At the EAM (force field) level, Ag₆Cu in R3̄m, no. 166 (remark: without LO-TO splitting) shows a top optical phonon of 203 cm-1.
At the DFT-PBEsol level, BaRhBiO₆ in P312, no. 149 (remark: without LO-TO splitting) shows a top optical phonon of 621 cm-1.
At the DFT-PBEsol level, ScHfCuGa in F4̄3m, no. 216 (remark: without LO-TO splitting) shows a top optical phonon of 236 cm-1.
According to PET-MAD-S 1.6 (machine-learned potential), Ti₃Nb₂ in I4/mmm, no. 139 (remark: without LO-TO splitting) has a top optical phonon of 218 cm-1.
At the DFT-PBEsol level, Nb₂Te₃ in P2₁/m, no. 11 (remark: without LO-TO splitting) shows a top optical phonon of 265 cm-1.
At the SevenNet-l3i5 (machine-learned potential) level, AcZnPO in P4/nmm, no. 129 (remark: without LO-TO splitting) shows a top optical phonon of 424 cm-1.
At the PET-OMat-S (machine-learned potential) level, Ni₂CuSn₄ in R3̄m, no. 166 (remark: without LO-TO splitting) shows a top optical phonon of 219 cm-1.
According to PET-OMat-S (machine-learned potential), Ti₂ZnAl in P4/mmm, no. 123 (remark: without LO-TO splitting) has a top optical phonon of 297 cm-1.
At the MACE-MPA-0 (machine-learned potential) level, HfCoSi in I4/mmm, no. 139 (remark: without LO-TO splitting) shows a top optical phonon of 343 cm-1.
At the MACE-MPA-0 (machine-learned potential) level, Ti₆CBi₂ in I4/mmm, no. 139 (remark: doubtful: it relaxed to a cell whose proportions differ from the given one's by over 8%; without LO-TO splitting) shows a top optical phonon of 488 cm-1.
At the PET-OMat-S (machine-learned potential) level, ScZrRuAg in P4mm, no. 99 (remark: without LO-TO splitting) shows a top optical phonon of 243 cm-1.
According to PET-OMAD-S (machine-learned potential), Ta₄Mo in I4/m, no. 87 (remark: without LO-TO splitting) has a top optical phonon of 212 cm-1.
At the DFT-PBEsol level, Ga2AlNP2 in I-4m2 (remark: without LO-TO splitting) shows a top optical phonon of 513 cm-1.
At the DFT-PBEsol level, HfZrCTe in P3̄m1, no. 164 (remark: without LO-TO splitting) shows a top optical phonon of 543 cm-1.
According to PET-OMAD-S (machine-learned potential), Cu2ZnSnSeTe3 in Cm (remark: without LO-TO splitting) has a top optical phonon of 203 cm-1.
At the DFT-PBEsol level, Pt₃Bi₄Te₂ in P31m, no. 157 (remark: without LO-TO splitting) shows a top optical phonon of 155 cm-1.
According to DFT-PBEsol, La₅P₄As in Immm, no. 71 (remark: without LO-TO splitting) has a top optical phonon of 264 cm-1.
According to DFT-PBEsol, In₂Ga₂S₅Se in C2, no. 5 (remark: without LO-TO splitting) has a top optical phonon of 342 cm-1.
At the SevenNet-0 (machine-learned potential) level, MgY2GeO6 in R-3 (remark: without LO-TO splitting) shows a top optical phonon of 669 cm-1.
According to DFT-PBEsol, CdInPSe in R3m, no. 160 (remark: without LO-TO splitting) has a top optical phonon of 302 cm-1.
According to PET-OMAD-S (machine-learned potential), Nb₃IrPt₂ in P4/mmm, no. 123 (remark: without LO-TO splitting) has a top optical phonon of 223 cm-1.
According to DFT-PBEsol, CaLa5 in P4/mmm (remark: without LO-TO splitting) has a top optical phonon of 134 cm-1.
According to DFT-PBEsol, LaTaN₂O in Pmc2₁, no. 26 (remark: without LO-TO splitting) has a top optical phonon of 910 cm-1.
According to DFT-PBEsol, Ag₂InBS₄ in I4̄, no. 82 (remark: without LO-TO splitting) has a top optical phonon of 606 cm-1.
At the PET-OMat-S (machine-learned potential) level, VNi₃ in Pmmn, no. 59 (remark: without LO-TO splitting) shows a top optical phonon of 285 cm-1.
According to DFT-PBEsol, Sc₃CoIn in P6₃/mmc, no. 194 (remark: without LO-TO splitting) has a top optical phonon of 314 cm-1.
According to MACE-MPA-0 (machine-learned potential), BaSrIn in F4̄3m, no. 216 (remark: without LO-TO splitting) has a top optical phonon of 85 cm-1.
At the DFT-PBEsol level, VMoAs₄ in Cm, no. 8 (remark: without LO-TO splitting) shows a top optical phonon of 331 cm-1.
At the DFT-PBEsol level, InGa₂BAs₄ in Cm, no. 8 (remark: without LO-TO splitting) shows a top optical phonon of 599 cm-1.
According to DFT-PBEsol, zinc metatitanate in Cmc2₁, no. 36 (remark: without LO-TO splitting) has a top optical phonon of 760 cm-1.
At the DFT-PBEsol level, Au6Cu5 in Immm (remark: without LO-TO splitting) shows a top optical phonon of 215 cm-1.
At the DFT-PBEsol level, MoSiC₂ in R3m, no. 160 (remark: without LO-TO splitting) shows a top optical phonon of 781 cm-1.